Simulation summary

r2SCAN+rVV10 predicts that a suspended 4-cation-layer-thick TiO$_{2}$ membrane cut parallel to the (101) plane of anatase (I41/amd) (each face: 1 O sites substituted by 2 Cl per site, 2×1 cell, 39 Å²) (remark: not checked against measurements) has an average nearest-neighbour bond length in cation plane 1 counted inwards from the surface (mean of upper and lower faces) of 1.964 Å and an average nearest-neighbour bond length in cation plane 2 counted inwards from the surface (mean of upper and lower faces) of 1.942 Å.